{"compound": "zinc-blende InP", "method": "r2SCAN+SOC", "electron band mass [m0]": 0.08, "lab value": "electron mass 0.077 m_e (zincblende, 300 K)"}
{"compound": "cubic K2CaMgF6", "space_group": "Fm-3m, no. 225", "method": "LDA", "electron band mass [m0]": 0.53}
{"compound": "wurtzite AlN", "space_group": "P63mc", "system": "+1% biaxial strain in the (10-10) plane", "method": "GLLB-SC", "electron band mass [m0]": 0.32}
{"compound": "zinc-blende ZnS", "space_group": "F-43m", "system": "+1.6% biaxial strain in the (001) plane", "method": "PBEsol", "electron band mass [m0]": 0.17, "lab value": "unstrained ZnS (cubic, F-43m): electron mass 0.34 m_e"}
{"compound": "zinc-blende GaP", "system": "at 0.5 GPa", "method": "PBEsol", "electron band mass [m0]": 0.32, "lab value": "GaP (F-43m): electron mass 0.25 m_e (n-type, cyclotron mass, B along [100], pulsed-field cyclotron resonance)"}
{"compound": "trigonal ordered Sc0.5Al0.5N", "space_group": "P3m1, no. 156", "system": "(0001) plane strained biaxially by -4.5%, remaining dimensions unchanged", "method": "PBE", "remark": "doubtful", "electron band mass [m0]": 0.79}
{"compound": "cubic BN", "space_group": "F-43m, no. 216", "system": "-2% equibiaxial strain in (110)", "method": "PBEsol", "electron band mass [m0]": 0.38}
{"compound": "trigonal ZnSiN2", "space_group": "P3m1, no. 156", "system": "(0001) plane strained biaxially by +2%, remaining dimensions unchanged", "method": "mBJ", "electron band mass [m0]": 0.28}
{"compound": "rock-salt CaS", "space_group": "Fm-3m, no. 225", "method": "PBE", "electron band mass [m0]": 0.42}
{"compound": "wurtzite BeO", "space_group": "P63mc, no. 186", "method": "LDA", "electron band mass [m0]": 0.67}
{"compound": "zinc-blende CdTe", "space_group": "F-43m, no. 216", "system": "+0.5% equibiaxial strain in (001)", "method": "LDA", "electron band mass [m0]": 0.05, "lab value": "unstrained CdTe (F-43m): electron mass 0.11 m_e (density-of-states)"}
{"compound": "delafossite AgInO2", "method": "TPSS", "remark": "doubtful: the gap is so narrow that the bands may be inverted", "electron band mass [m0]": 0.29}
{"compound": "xenotime-type LuPO4", "method": "WC", "electron band mass [m0]": 0.46}
{"compound": "trigonal SrGaSnH", "space_group": "P3m1, no. 156", "system": "using the SrGaGeH cell parameters", "method": "LAK", "electron band mass [m0]": 0.33}
{"compound": "nitratine (NaNO3)", "space_group": "R-3c", "method": "PBEsol", "electron band mass [m0]": 2.47}
{"compound": "hexagonal Li3P", "space_group": "P63/mmc", "system": "+2% biaxial strain in the (11-20) plane", "method": "LDA", "electron band mass [m0]": 0.29}
{"compound": "rhombohedral CdBeSSe", "space_group": "R3m, no. 160", "method": "LDA", "electron band mass [m0]": 0.17}
{"compound": "ferroelectric NaNO2", "system": "+0.5% equibiaxial strain in (010)", "method": "r2SCAN", "electron band mass [m0]": 2.66}
{"compound": "ZrSnS4", "space_group": "I-4", "method": "PBEsol", "electron band mass [m0]": 0.67}
{"compound": "TiNiGe half-Heusler", "method": "MS2", "electron band mass [m0]": 0.83}
{"compound": "tetragonal InAl2As3", "space_group": "I-4m2, no. 119", "method": "SCAN", "electron band mass [m0]": 0.09}
{"compound": "1T-SnS2", "system": "(0001) plane strained biaxially by +1%, remaining dimensions unchanged", "method": "PBEsol+D3(BJ)", "electron band mass [m0]": 0.37}
{"compound": "rhombohedral BeZnSe2", "space_group": "R3m, no. 160", "system": "+0.5% equibiaxial strain in (0001)", "method": "PBE", "electron band mass [m0]": 0.16}
{"compound": "zinc-blende SiC", "system": "(001) plane strained biaxially by -3.6%, remaining dimensions unchanged", "method": "LDA", "electron band mass [m0]": 0.29, "lab value": "unstrained SiC (zincblende, F-43m): electron mass 0.31 m_e"}